First-principles data

We ran DFT-r2SCAN on hexagonal ZrRuC [P$\bar{6}$2m] and found that its unscreened Drude plasma energy is 4.18 eV, its lowest principal unscreened plasma frequency is 1.94 eV, its position of the lowest plasmon resonance is 12.31 eV, its total solar absorptance of an opaque surface is 47 %, its T$_{vis}$ of a 10 nm film is 17 % and its spectral width of the indefinite-permittivity range is 0.48 eV.

When Y4Rh2Ga [R-3m] is calculated with DFT-r2SCAN, the unscreened Drude plasma energy is 3.53 eV, the lowest principal unscreened plasma frequency is 3.47 eV, the position of the lowest plasmon resonance is 11.85 eV, the Q$_{LSP}$ (−ε′/ε″) at 633 nm is 0.06, the total solar absorptance of an opaque surface is 46 % and the T$_{vis}$ of a 10 nm film is 37 %.

When orthorhombic Mg$_2$RhAg$_2$ [Cmmm] is calculated with DFT-r2SCAN, the unscreened Drude plasma energy is 5.90 eV, the lowest principal unscreened plasma frequency is 5.59 eV, the position of the lowest plasmon resonance is 7.44 eV, the Q$_{LSP}$ (−ε′/ε″) at 633 nm is 0.89, the total solar absorptance of an opaque surface is 30 % and the T$_{vis}$ of a 10 nm film is 33 %.

We ran DFT-r2SCAN on monoclinic La$_6$C$_2$NCl$_3$ [C2/m] and found that its unscreened Drude plasma energy is 3.27 eV, its lowest principal unscreened plasma frequency is 1.25 eV, its position of the lowest plasmon resonance is 11.44 eV, its total solar absorptance of an opaque surface is 59 %, its T$_{vis}$ of a 10 nm film is 70 % and its spectral width of the indefinite-permittivity range is 0.55 eV.

When BaPd2Ge [Cmcm] is calculated with DFT-r2SCAN, the unscreened Drude plasma energy is 3.87 eV, the lowest principal unscreened plasma frequency is 1.33 eV, the position of the lowest plasmon resonance is 10.04 eV, the total solar absorptance of an opaque surface is 48 %, the T$_{vis}$ of a 10 nm film is 38 % and the spectral width of the indefinite-permittivity range is 0.33 eV.

When orthorhombic Mg$_8$Pd$_2$Au [Immm] is calculated with DFT-r2SCAN, the unscreened Drude plasma energy is 5.81 eV, the lowest principal unscreened plasma frequency is 4.69 eV, the position of the lowest plasmon resonance is 11.46 eV, the Q$_{LSP}$ (−ε′/ε″) at 633 nm is 1.3, the total solar absorptance of an opaque surface is 23 % and the T$_{vis}$ of a 10 nm film is 31 %.

When orthorhombic Au$_8$Zn$_3$In$_2$ [Cmmm] is calculated with DFT-r2SCAN, the unscreened Drude plasma energy is 7.18 eV, the lowest principal unscreened plasma frequency is 7.05 eV, the Q$_{LSP}$ (−ε′/ε″) at 633 nm is 1.5, the total solar absorptance of an opaque surface is 18 %, the T$_{vis}$ of a 10 nm film is 30 % and the spectral width of the indefinite-permittivity range is 0.00 eV.

When monoclinic Ca$_2$ScPt$_2$ [C2/c] is calculated with DFT-r2SCAN, the unscreened Drude plasma energy is 3.02 eV, the lowest principal unscreened plasma frequency is 2.49 eV, the position of the lowest plasmon resonance is 11.01 eV, the Q$_{LSP}$ (−ε′/ε″) at 633 nm is 0.55, the total solar absorptance of an opaque surface is 43 % and the T$_{vis}$ of a 10 nm film is 43 %.

When NaMo3S3 [P63/m] is calculated with DFT-r2SCAN, the unscreened Drude plasma energy is 1.94 eV, the lowest principal unscreened plasma frequency is 0.04 eV, the position of the lowest plasmon resonance is 0.85 eV, the onset of interband transitions is 1.92 eV, the transparency bandwidth above the plasmon resonance is 1.08 eV and the total solar absorptance of an opaque surface is 63 %.

We ran DFT-r2SCAN on orthorhombic MgAg$_3$Au [Cmcm] and found that its unscreened Drude plasma energy is 7.11 eV, its lowest principal unscreened plasma frequency is 6.69 eV, its Q$_{LSP}$ (−ε′/ε″) at 633 nm is 4.7, its total solar absorptance of an opaque surface is 14 %, its T$_{vis}$ of a 10 nm film is 51 % and its spectral width of the indefinite-permittivity range is 0.00 eV.

When Ni6CuZn5 [Immm] is calculated with DFT-r2SCAN, the unscreened Drude plasma energy is 5.60 eV, the lowest principal unscreened plasma frequency is 4.69 eV, the position of the lowest plasmon resonance is 12.82 eV, the Q$_{LSP}$ (−ε′/ε″) at 633 nm is 0.54, the total solar absorptance of an opaque surface is 37 % and the T$_{vis}$ of a 10 nm film is 33 %.

We ran DFT-r2SCAN on orthorhombic NaPdPb [Fmmm] and found that its unscreened Drude plasma energy is 4.60 eV, its lowest principal unscreened plasma frequency is 3.51 eV, its position of the lowest plasmon resonance is 11.61 eV, its Q$_{LSP}$ (−ε′/ε″) at 633 nm is 0.30, its total solar absorptance of an opaque surface is 42 % and its T$_{vis}$ of a 10 nm film is 31 %.

When Sr2Ag3Ga [Fmmm] is calculated with DFT-r2SCAN, the unscreened Drude plasma energy is 3.85 eV, the lowest principal unscreened plasma frequency is 3.23 eV, the position of the lowest plasmon resonance is 8.37 eV, the Q$_{LSP}$ (−ε′/ε″) at 633 nm is 1.3, the total solar absorptance of an opaque surface is 32 % and the T$_{vis}$ of a 10 nm film is 44 %.

We ran DFT-r2SCAN on MgHf2In [P4/mmm] and found that its unscreened Drude plasma energy is 4.60 eV, its lowest principal unscreened plasma frequency is 3.61 eV, its position of the lowest plasmon resonance is 14.16 eV, its Q$_{LSP}$ (−ε′/ε″) at 633 nm is 0.03, its total solar absorptance of an opaque surface is 43 % and its T$_{vis}$ of a 10 nm film is 29 %.

When Sr2Au6Al3 [R-3c] is calculated with DFT-r2SCAN, the unscreened Drude plasma energy is 3.58 eV, the lowest principal unscreened plasma frequency is 3.21 eV, the Q$_{LSP}$ (−ε′/ε″) at 633 nm is 0.51, the total solar absorptance of an opaque surface is 36 %, the T$_{vis}$ of a 10 nm film is 29 % and the spectral width of the indefinite-permittivity range is 0.00 eV.

We ran DFT-r2SCAN on tetragonal HfTi$_8$ [I4/mmm] and found that its unscreened Drude plasma energy is 4.55 eV, its position of the lowest plasmon resonance is 17.22 eV, its Q$_{LSP}$ (−ε′/ε″) at 633 nm is 0.11, its total solar absorptance of an opaque surface is 40 %, its T$_{vis}$ of a 10 nm film is 27 % and its spectral width of the indefinite-permittivity range is 0.00 eV.

When rhombohedral La$_8$SiAs$_3$Te$_4$ [R$\bar{3}$m] is calculated with r2SCAN+rVV10, the unscreened Drude plasma energy is 3.45 eV, the lowest principal unscreened plasma frequency is 3.17 eV, the position of the lowest plasmon resonance is 1.12 eV, the transparency bandwidth above the plasmon resonance is 0.06 eV, the total solar absorptance of an opaque surface is 67 % and the T$_{vis}$ of a 10 nm film is 56 %.

We ran DFT-r2SCAN on Zr2VNi [P4/mmm] and found that its unscreened Drude plasma energy is 3.09 eV, its lowest principal unscreened plasma frequency is 2.81 eV, its position of the lowest plasmon resonance is 11.13 eV, its Q$_{LSP}$ (−ε′/ε″) at 633 nm is 0.08, its total solar absorptance of an opaque surface is 42 % and its T$_{vis}$ of a 10 nm film is 24 %.

When monoclinic TaW$_5$ [C2/m] is calculated with DFT-r2SCAN, the unscreened Drude plasma energy is 6.49 eV, the lowest principal unscreened plasma frequency is 6.32 eV, the total solar absorptance of an opaque surface is 38 %, the T$_{vis}$ of a 10 nm film is 20 %, the spectral width of the indefinite-permittivity range is 0.00 eV and the mean interband ε″ (800–2500 nm) is 31.

We ran DFT-r2SCAN on rhombohedral Hf$_3$Rh$_4$Ag [R$\bar{3}$m] and found that its unscreened Drude plasma energy is 4.15 eV, its lowest principal unscreened plasma frequency is 3.81 eV, its position of the lowest plasmon resonance is 12.32 eV, its total solar absorptance of an opaque surface is 48 %, its T$_{vis}$ of a 10 nm film is 33 % and its spectral width of the indefinite-permittivity range is 0.00 eV.

When monoclinic BaRhSn [C2/m] is calculated with DFT-r2SCAN, the unscreened Drude plasma energy is 2.32 eV, the lowest principal unscreened plasma frequency is 1.38 eV, the position of the lowest plasmon resonance is 10.62 eV, the total solar absorptance of an opaque surface is 50 %, the T$_{vis}$ of a 10 nm film is 34 % and the spectral width of the indefinite-permittivity range is 0.00 eV.

When tetragonal LaScGe [P4/nmm] is calculated with DFT-r2SCAN, the unscreened Drude plasma energy is 2.31 eV, the position of the lowest plasmon resonance is 13.53 eV, the total solar absorptance of an opaque surface is 55 %, the T$_{vis}$ of a 10 nm film is 24 %, the spectral width of the indefinite-permittivity range is 0.00 eV and the mean interband ε″ (800–2500 nm) is 15.

When tetragonal Ti$_8$PdAu$_3$ [P4/mmm] is calculated with DFT-r2SCAN, the unscreened Drude plasma energy is 3.51 eV, the lowest principal unscreened plasma frequency is 2.84 eV, the position of the lowest plasmon resonance is 12.70 eV, the Q$_{LSP}$ (−ε′/ε″) at 633 nm is 0.12, the total solar absorptance of an opaque surface is 40 % and the T$_{vis}$ of a 10 nm film is 17 %.

When Zr2Ni2Zn3 [C2/m] is calculated with DFT-r2SCAN, the unscreened Drude plasma energy is 3.74 eV, the lowest principal unscreened plasma frequency is 2.95 eV, the position of the lowest plasmon resonance is 14.74 eV, the Q$_{LSP}$ (−ε′/ε″) at 633 nm is 0.15, the total solar absorptance of an opaque surface is 42 % and the T$_{vis}$ of a 10 nm film is 26 %.